Calculated properties

r²SCAN gives Na<sub>3</sub>GaRh<sub>2</sub>O<sub>6</sub> (C2/m) an avg. Bader vol. (Na) of 7.5 Å^3, an avg. Bader vol. (Ga) of 7.4 Å^3, an avg. Bader vol. (Rh) of 12.2 Å^3 and an avg. Bader vol. (O) of 12.1 Å^3.